Simulation summary

compound & symmetry & system & theory & remark & result \\
\hline
free-standing (101) slab of tetragonal (P42/nmc) HfO₂ with 6 cation layers & - & indexed on a 3.6 × 3.6 × 5.2 Å cell, bare, doped with 1 Al for Hf and 1 interstitial H per 45 Å² cell, dopants in the middle layers & r²SCAN+rVV10 & not checked against measurements; the doped film is only metastable & mean change on doping in the bond vectors of cation layer 1 (counted from the surface, mean of both faces) 0.23 Å; mean change on doping in the bond vectors of cation layer 2 (counted from the surface, mean of both faces) 0.22 Å; mean change on doping in the bond vectors of cation layer 3 (counted from the surface, mean of both faces) 0.22 Å \\
Mo2N & I41/amd & free-standing 0.93 nm diameter [100] nanowire, 24 atoms per repeat, as Mo16N8, 300 K, current along the wire & DFT-r2SCAN & not checked against measurements & ballistic conductance (Fermi level shifted by -0.2 eV) 5.57 G₀; ballistic conductance (Fermi level shifted by -0.1 eV) 4.41 G₀; ballistic conductance (Fermi level shifted by +0.1 eV) 5.87 G₀; ballistic conductance (Fermi level shifted by +0.2 eV) 3.72 G₀ \\